DFT results

When the O_{N}–Mg_{Al} center in 2H-AlN (charge +1, spin 1/2, about Cs symmetry, nucleus: N with 3 Al at 1.91 Å and 1 Mg at 2.21 Å, with the most spin) is calculated with r2SCAN on HSE06 geometries, the quadrupole coupling eQVzz/h of ¹⁴N is 3.73 MHz and the net spin on the atom (in its Voronoi cell) is 0.475 electrons.